DFT results

PBEsol (partly with r2SCAN force constants) + T-matrix and Boltzmann transport run on 3C-SiC, Ca-on-C substitution, charge +3, 1 unpaired electron, Ca relaxed off the site, no free-carrier scattering, 1e20 defects/cm³ (remark: the same calculation in r2SCAN missed its lab check on dopants that give free carriers; the defect's scattering is probably a little low; leaves out scattering by the defect's spin or reorientation; may not be converged in the phonon mesh; from a small supercell, whose images affect the defect strongly) finished: LTC at room temperature with the defect modelled solely by changes in interatomic force constants = 170 W/m·K